Simulation summary

KCoO2 (potassium cobalt oxide) (P4/nmm)
functional: PBE
ρ_calc: 3.68 g/cm^3
ΔE vs. competing phases: 74 meV per atom
cohesive energy: 4.21 eV atom⁻¹
expt.: density = 3.65 g/cm³ (tetragonal, powder, directly measured, not X-ray density)

Ca4Ta2O9 (calcium tantalum oxide) (P-3c1)
functional: r²SCAN
ρ_calc: 5.48 g/cm^3
ΔE vs. competing phases: 16 meV per atom
cohesive energy: 6.65 eV atom⁻¹